DFT results

RPBE predicts that the (010) surface of SrPd in Cmcm has an adsorption energy of O by RPBE of -0.30 eV.

r²SCAN predicts that the (010) surface of wolframite-type MgWO4 has a surface energy of 0.66 J/m².

r²SCAN predicts that the (001) surface of Co5Pt2 in C2/m has a surface energy of 2.03 J/m².

r²SCAN gives SrZnIn3 in I4mm a bulk modulus of 47 GPa.